Task: estimate the DD-PBE0 on HSE06 geometries result for Zn_Si-Sn_Si in silicon (charge -1, spin 1/2, about C3v symmetry, nucleus: Sn with 3 Si at 2.53 to 2.54 Å and 1 Zn at 2.66 Å, part of the defect and with the most spin).
Answer: net spin on the atom (in its Voronoi cell) 0.270 electrons

Q: What does DD-PBE0 on HSE06 geometries give for V_Si-V_C in 4H-silicon carbide (4H polytype, charge +1, spin 3/2, on the hexagonal site of C and the hexagonal site of Si, about C3v symmetry, nucleus: Si with 4 C at 1.88 to 1.89 Å, 3.58 Å from the atom with the most spin, mean of 3 alike) (remark: a state with opposed spins is lower; not HSE06's ground state)?
A: The net spin on the atom (in its Voronoi cell) is 0.001 electrons.

Task: estimate the DFT-HSE06 result for Mo_Hf in monoclinic hafnium oxide (P2₁/c, #14) (charge 0, spin 1, about C1 symmetry, nucleus: Mo with 7 O at 2.01 to 2.19 Å, part of the defect and with the most spin).
Answer: net spin on the atom (in its Voronoi cell) 1.635 electrons, net s spin on the atom (in its PAW sphere) 0.006 electrons, net p spin on the atom (in its PAW sphere) 0.001 electrons, net d spin on the atom (in its PAW sphere) 1.485 electrons and net f spin on the atom (in its PAW sphere) 0.001 electrons

Task: estimate the r2SCAN on HSE06 geometries result for Ta on Si's site in β-Si3N4 (P63/m) (charge 0, spin 1/2, about Cs symmetry, nucleus: Si with 4 N at 1.70 to 1.73 Å, 3.2 Å from the atom with the most spin).
Answer: net spin on the atom (in its Voronoi cell) 0.007 electrons